Computed values

Formula  Symmetry  Method  Remark  Energy of mixing from Cd3SSeTe and Hg3SSeTe in the Imm2 structure [meV/atom]
CdHg5S2Se2Te2  C2, #5  MS2  doubtful: it includes the strain energy of another functional's geometry  -10.06
Cd2HgSSeTe  C2, #5  MS2  doubtful: it includes the strain energy of another functional's geometry  -9.610
CdHg2SSeTe  Imm2, #44  PET-OMat-S (machine-learned potential)  -  -16.16